Simulation summary

HfPdGe2 (P4/mmm) | N12 | lowest Γ-point phonon frequency excluding acoustic modes (imaginary reported as negative): 75.57 cm-1
MoNi (Pmma) | DFT (PBEsol) | lowest Γ-point phonon frequency excluding acoustic modes (imaginary reported as negative): 69.44 cm-1
V5Mo (P-3m1), +1.2% biaxial strain in the (0001) plane | HISS (remark: doubtful: it relaxed to a cell whose proportions differ from the given one's by over 8%) | lowest Γ-point phonon frequency excluding acoustic modes (imaginary reported as negative): 133.8 cm-1
La6Cu3Ni (Amm2), uniaxially strained by -0.5% along [010] | DFT (PBEsol) | lowest Γ-point phonon frequency excluding acoustic modes (imaginary reported as negative): -37.04 cm-1
IrIn6 (P4/mmm) | DFT (r2SCAN) | lowest Γ-point phonon frequency excluding acoustic modes (imaginary reported as negative): 13.48 cm-1
Ga2AlBP4 (R3m), (11-20)-plane biaxial strain: -1.5% | DFT (r2SCAN) | lowest Γ-point phonon frequency excluding acoustic modes (imaginary reported as negative): 71.89 cm-1
LiScNiSi (F-43m), (001)-plane biaxial strain: +1.2% | Hartree-Fock | lowest Γ-point phonon frequency excluding acoustic modes (imaginary reported as negative): 170.4 cm-1
TaAlC2 (P4/mmm), same cell size and shape as HfAlC2 | DFT (PBEsol) | lowest Γ-point phonon frequency excluding acoustic modes (imaginary reported as negative): 106.0 cm-1
Cd2Mg3S2Te3 (R3m), +2% biaxial (0001) strain at constant perpendicular cell length | DFT (PBEsol) | lowest Γ-point phonon frequency excluding acoustic modes (imaginary reported as negative): 23.84 cm-1
SiAs (I4mm), on the lattice of GeAs | PET-OMat-S (machine-learned potential) | lowest Γ-point phonon frequency excluding acoustic modes (imaginary reported as negative): 164.5 cm-1
TiCoCuIn (F-43m) | hybrid DFT (HSE06) | lowest Γ-point phonon frequency excluding acoustic modes (imaginary reported as negative): 99.31 cm-1
InGa3As4 (Pmm2), (010)-plane biaxial strain: +0.5% | hybrid DFT (HSE06) | lowest Γ-point phonon frequency excluding acoustic modes (imaginary reported as negative): 60.57 cm-1
CdZn2In2O6 (R3m), at 5 GPa | MACE-MPA-0 (machine-learned potential) | lowest Γ-point phonon frequency excluding acoustic modes (imaginary reported as negative): 41.67 cm-1
CsKRb2Ag4Te4 (I4mm) | r2SCAN+D4 | lowest Γ-point phonon frequency excluding acoustic modes (imaginary reported as negative): 32.73 cm-1 | average ε∞: 5.928 | directionally averaged long-wavelength refractive index: 2.435
MgHg3SeTe2S (Pm) | PET-OMat-S (machine-learned potential) | lowest Γ-point phonon frequency excluding acoustic modes (imaginary reported as negative): 15.51 cm-1
Na2AcLuS4 (P2/m), same cell size and shape as Na2AcLuSe4 | DFT (PBEsol) | lowest Γ-point phonon frequency excluding acoustic modes (imaginary reported as negative): 31.55 cm-1
MgSc2Zr (P4/mmm) | MACE-MPA-0 (machine-learned potential) | lowest Γ-point phonon frequency excluding acoustic modes (imaginary reported as negative): 132.3 cm-1
Ti2SiO (R3m) | DFT (r2SCAN) | lowest Γ-point phonon frequency excluding acoustic modes (imaginary reported as negative): 151.9 cm-1
Ba3Bi2Se6 (R-3m) | r2SCAN+rVV10 | lowest Γ-point phonon frequency excluding acoustic modes (imaginary reported as negative): 20.32 cm-1
TiSiC2 (P-4m2) | BEEF-vdW | lowest Γ-point phonon frequency excluding acoustic modes (imaginary reported as negative): 263.7 cm-1
LaMo2Si2N (I4/mmm) | HISS | lowest Γ-point phonon frequency excluding acoustic modes (imaginary reported as negative): 90.53 cm-1
Y5SbP4 (Immm), shear strain of +6.75% between the [010] and [001] directions | DFT (r2SCAN) | lowest Γ-point phonon frequency excluding acoustic modes (imaginary reported as negative): 76.12 cm-1
Ta2Co (I4/mcm), -3% biaxial (001) strain at constant perpendicular cell length | EAM (force field) | lowest Γ-point phonon frequency excluding acoustic modes (imaginary reported as negative): 60.96 cm-1
Cu2Ga2Se3Te (C2), shear strain of +2.4% between the [100] and [010] directions | DFT (r2SCAN) | lowest Γ-point phonon frequency excluding acoustic modes (imaginary reported as negative): 62.88 cm-1